DFT results

Calculations on CsRbPdHgI6 in #119 with DFT (PBE) (remark: doubtful: the cell and its end members may not have kept one structure) yield an energy of mixing from Cs2PdHgI6 and Rb2PdHgI6 in the I4/mmm structure of 0.282 meV/atom.